Computed values

Within PBEsol, ZnNiN (P4/mmm) is found to have a volume per atom of 11 Å³ per atom.
Within MACE-MPA-0 (machine-learned potential), tetragonal Al2Sc4O (I4/mmm) is found to have a volume per atom of 19 Å³ per atom.